bare W(110) versus amorphous Si3N4 with 4.3 NH2 and 4.3 NH per nm², initial uptake of Mo(CO)6 after the inhibitor CF3COOH (100 Pa; a layer with a one-molecule gap in each cell wherever it stays), precursor at 10 Pa by transition-state theory on r2SCAN+rVV10 (no better than guessing on published processes) (remark: this method missed its lab check on sticking probabilities; first steps on ideal surfaces, not a film's selectivity; one patch of a glass that a learned potential made; the slab has a lower form; this approach missed its lab check on selectivity; uptake on Si3N4 may be too high; uptake on W(110) is rough) => log10 of the ratio of the uptake rate on W(110) to that on Si$_3$N$_4$ at 150 °C 14.0, log10 of the ratio of the uptake rate on W(110) to that on Si$_3$N$_4$ at 250 °C 12.0, log10 of the ratio of the uptake rate on W(110) to that on Si$_3$N$_4$ at 350 °C 10.7